DFT results

| crystal | space group | theory | magnetization M [μB/atom] |
|---|---|---|---|
| BaCeCuTe3 | Cmcm | r²SCAN+rVV10 | 0.0 |